Calculated properties

[DFT (PBE)] ordered Sn₀.₂Si₀.₃Ge₀.₅C in #5: mixing enthalpy with respect to I4̄m2 SnSi₄C₅ and I4̄m2 SnGe₄C₅ = 9.843 meV atom⁻¹